Calculated properties

Q: What does r2SCAN give for an atom of sulfur inserted among 1 Hf and 5 Si neighbours in a void of the amorphous Hf₀.₅₀Si₀.₅₀ contact film on Si (sample no. 4, site no. 3)?
A: The dopant-induced volume change is 10.3 Å³, the post-dopant-removal residual energy is 0.14 eV and the absolute residual ΔV after dopant removal is 8.0 Å³.

Task: estimate the r2SCAN result for S substituting for Si in the film (site 8, 5 Ti and 4 Si neighbors) of the amorphous Ti₀.₅₀Si₀.₅₀/Si contact (wide sample 10).
Answer: dopant-induced volume change 1.24 Å³, post-dopant-removal residual energy -1e-05 eV and absolute residual ΔV after dopant removal 0.17 Å³

Task: estimate the r2SCAN result for the Se-for-Si substitution at plane 3, site 2 (4-fold coordinated by Si) in a-Ti₀.₅₀Si₀.₅₀-on-Si contact sample 21.
Answer: dopant-induced volume change 1.19 Å³, post-dopant-removal residual energy 0.0015 eV and absolute residual ΔV after dopant removal 0.30 Å³

Task: estimate the r2SCAN result for sample 10 of the Si/amorphous Ti₀.₅₀Si₀.₅₀ junction with Si replaced by As at site 1 of the film (neighbour shell of 1 Ti and 3 Si).
Answer: dopant-induced volume change -2.55 Å³, post-dopant-removal residual energy 0.00088 eV and absolute residual ΔV after dopant removal 0.047 Å³

Q: What does r2SCAN give for B for Si in the film (site 3, with 6 Ti and 1 Si as neighbours) at a contact of amorphous Ti0.50Si0.50 on Si, wide sample 8?
A: The dopant-induced volume change is -6.71 Å³, the post-dopant-removal residual energy is 0.0014 eV and the absolute residual ΔV after dopant removal is 0.23 Å³.

Q: What does r2SCAN give for the In dopant occupying Si site 1 in plane 1 of an amorphous Ti₀.₅₀Si₀.₅₀ contact to Si (1 Ti and 4 Si nearest neighbors, sample 10)?
A: The dopant-induced volume change is 8.88 Å³, the post-dopant-removal residual energy is 0.00054 eV and the absolute residual ΔV after dopant removal is 0.040 Å³.

Q: What does r2SCAN give for an atom of arsenic inserted among 4 Zr and 3 Si neighbours in a void of the amorphous Zr₀.₅₀Si₀.₅₀ contact film on Si (sample no. 2, site no. 2)?
A: The dopant-induced volume change is 7.94 Å³, the post-dopant-removal residual energy is 0.00069 eV and the absolute residual ΔV after dopant removal is 0.098 Å³.

Q: What does r2SCAN give for the P-for-Si substitution at plane 1, site 1 (4-fold coordinated by Si) in a-Pt₀.₅₀Si₀.₅₀-on-Si contact sample 1?
A: The dopant-induced volume change is -0.990 Å³, the post-dopant-removal residual energy is 0.00057 eV and the absolute residual ΔV after dopant removal is 0.092 Å³.